DFT results

Crystal, Space group, System, Functional, Result
CsLi2Br3, P-4m2, -, r²SCAN-L, CBM effective mass 0.38 m_e
Hf₂ZrSn₂Se₁₀, P-3m1, -1% biaxial strain in the (0001) plane, HSE06+D3, calculated band gap 0.98 eV